Q: What does LDA give for hexagonal ordered Si0.5Ge0.5 (space group #194)?
A: The mean atomic volume is 17 Å3/atom.

Q: What does PBE give for orthorhombic ordered Hf0.5Zr0.5N (space group #59) (remark: doubtful: it includes the strain energy of another functional's geometry)?
A: The ΔE relative to the P-6m2 configuration is -3.449 meV per atom.

Q: What does PBEsol give for cubic barium hydride fluoride (space group #216)?
A: The K_0 is 46 GPa.

Task: estimate the PET-OMat-S (machine-learned potential) result for CoRhAl6 (space group P-6m2).
Answer: wavenumber of the lowest-lying optical phonon at the Brillouin zone centre (negative if imaginary) 95.16 cm-1